DFT results

Within HSE06@PBE, Tl6SeO6 (space group R-3) (on the lattice of Tl6TeO6) is found to have a calculated band-gap energy of 2.11 eV.

Within PBE, orthorhombic Ge2HfS8Zr (space group #71) is found to have a formation energy of -0.70 eV/atom.